First-principles data

compound	symmetry	case	theory	remark	result
HfGeTi2O8	#25	+1.5% shear strain between [010] and [001]	PBE+D3(BJ)	-	hole mass (harmonic mean over directions) 2.337 m_e; energy relative to the unstrained cell 0.173 meV/atom; shear stress 0.296 GPa
In4AlP5	Cm	-0.75% uniaxial strain along [010]	PBEsol+D3(BJ)	-	hole mass (harmonic mean over directions) 0.190 m_e
Sc3InO6	#8	-	PBE	-	hole mass (harmonic mean over directions) 2.789 m_e
CsKTe	F-43m	-	LDA	doubtful	hole mass (harmonic mean over directions) 1.743 m_e